Crystal & Space group & System & Functional & Result & experiment \\
\hline
CoAl$_{3}$ & Pm$\bar{3}$m & $\mathrm{Pb_{Al}}$, 1 in 24 & PET-MAD-S 1.6 (machine-learned potential) & substitution energy 2.94 eV & - \\
CuZn & - & (110) film, about 8 Å thick & DFT (PBEsol) & work function 4.69 eV & - \\
YScAlN3 & P3m1 & - & DFT (PBEsol) & elastic constant C33 428.9 GPa; elastic constant C44 125.0 GPa & - \\
LiYAgP2 & P2/m & neutral N interstitial, 30-atom cell, from the pure elements & MACE-MPA-0 (machine-learned potential) & defect formation energy 0.44 eV & - \\
SnGeS4 & P-3m1 & P substituting for S (next to 3 Ge), 1 in 16 & rev-vdW-DF2 & lattice constant a 3.595 Å; lattice constant c 11.31 Å; mean distance from the doped site to its 3 nearest neighbours 2.441 Å; change in volume per atom -1.150 % & - \\
PtCrSb$_{2}$(10$\bar{1}$0) slab & P$\bar{3}$m1 & 10.7 Å film & MACE-MPA-0 (machine-learned potential) & surface energy 0.67 J/m2 & - \\
TiSnS$_{3}$Se & P3m1 & $\mathrm{Bi_{Se}}$, 1 in 4 & r2SCAN+D3(BJ) & lattice constant a 3.572 Å; lattice constant c 12.25 Å; mean distance from the doped site to its 3 nearest neighbours 2.973 Å; change in volume per atom 2.373 % & - \\
AlN(1 1 0) slab & F$\bar{4}$3m & 7.7 Å film & r2SCAN meta-GGA & computed band gap 2.83 eV & bulk AlN (zinc blende, F-43m): band gap 5.34 eV (indirect) \\
hexagonal GaTe & - & atomically thin sheet, 2 layers & DFT-LDA & cleavage energy 0.15 J/m2 & - \\
In2Al2As3Sb & R3m & Sn substituting for Sb, 1 in 4 & DFT (PBEsol) & lattice constant a 4.205 Å; lattice constant c 42.13 Å; mean distance from the doped site to its 4 nearest neighbours 2.697 Å; change in volume per atom -0.353 % & - \\
C15b CaMgNi$_{4}$ & - & $\mathrm{Ni_{Mg}}^{0}$, 24-atom cell & DFT (PBEsol) & density of states within about 0.4 eV of the Fermi level 1.103 states/eV per atom & - \\
In2GaAlO6 & P-6m2 & neutral O vacancy (next to 3 Al), 30-atom cell & DFT (PBEsol) & mean outward shift of the defect site's first shell of neighbours 0.024 Å; largest shift of a host atom 0.036 Å & - \\
TiTaC$_{2}$(11$\bar{2}$0) slab & R$\bar{3}$m & 6.2 Å film & DFT (PBEsol) & work function 4.12 eV & - \\
Zr$_{4}$CN$_{3}$ & C2/m & - & r2SCAN meta-GGA & density of states within about 0.2 eV of the Fermi level 0.281 states/eV per atom & - \\
Laves phase KBi$_{2}$ & - & $\mathrm{Y_{K}}$, 1 in 8 & PET-OMat-S (machine-learned potential) & substitution energy 0.77 eV & - \\
GaS & - & $\mathrm{Va_{S}}^{0}$ in a sheet, 36-atom cell, Ga-rich & SevenNet-l3i5 (machine-learned potential) & defect formation energy 0.80 eV & - \\